Calculated properties

With HSE, we obtain for CaLa2MnO6 [R-3] a formation energy of -2.9 eV per atom.

With BLYP, we obtain for RbNaSc2S4 [P-6m2] (remark: doubtful: it includes the strain energy of another functional's geometry) a formation energy of -1.9 eV per atom.

Calculations on MnFePd3Ni3 [C2/m] with LDA (remark: doubtful: it includes the strain energy of another functional's geometry) yield a formation energy of 0.0 eV per atom.

Calculations on Ir2CoAl2 [I4/mmm] with r²SCAN yield a formation energy of -0.5 eV per atom.